{"formula": "AsSBr", "sg": "P21/m", "case": "Zn_As, 1 in every 8 substituted", "xc": "rVV10", "substitution energy E_sub [eV]": -0.3}
{"formula": "GaCu2RuSc4", "sg": "R-3m", "case": "(10-10) facet, 5.3 Å thick film", "xc": "GGA-PBEsol", "work function Φ [eV]": 3.5}
{"formula": "AlZn3Sc4", "sg": "R-3m", "case": "neutral V_Sc (14-fold site), 32-atom supercell, referenced to the pure elements", "xc": "r²SCAN", "defect formation energy [eV]": 2.4}
{"formula": "Ta2NbRu2Cu", "sg": "P4mm", "case": "(110) surface, 4.3 Å film", "xc": "HSE12s", "remark": "doubtful: it includes the strain energy of another functional's geometry", "E_surf [J/m2]": 2.4}
{"formula": "GeGaSbSe", "sg": "P3m1", "xc": "HSE12", "remark": "doubtful: the result may owe much to the strain of another method's geometry", "computed E_gap [eV]": 1.2}
{"formula": "NiAuSn4", "sg": "P21/c", "case": "(001) surface, 6.6 Å film", "xc": "r2SCAN+rVV10", "E_surf [J/m2]": 0.6}
{"formula": "La4Mg3Ge", "sg": "P4/mmm", "case": "Pb_Mg (14-fold site), 1 in every 12 substituted", "xc": "PET-MAD-S 1.6 (machine-learned potential)", "substitution energy E_sub [eV]": -1.4}
{"formula": "Pt2SrBaTe2", "sg": "Imm2", "xc": "SOGGA", "average volume per atom [A^3/atom]": 27}
{"formula": "Cu6NiSc2", "sg": "C2/m", "xc": "GGA-PBEsol", "incompressibility [GPa]": 130}
{"formula": "Rh2La5Ge", "sg": "Fmmm", "case": "As_Ge, 1 in every 4 substituted", "xc": "GGA-PBEsol", "substitution energy E_sub [eV]": -0.9}
{"formula": "Ba2ScPd4Sb3", "sg": "P-4m2", "case": "neutral Sb vacancy (4-fold site), 30-atom cell", "xc": "optB88-vdW", "average DOS within approximately ±0.4 eV of the Fermi level [states/eV per atom]": 0.638}
{"formula": "Mg2PN3", "sg": "Cmc21", "case": "Sb substituting for Mg, 6.25% Sb", "xc": "DFT-LDA", "net μ_spin per cell [μ_B]": 0.999, "largest atomic spin magnetic moment [μ_B]": 0.240}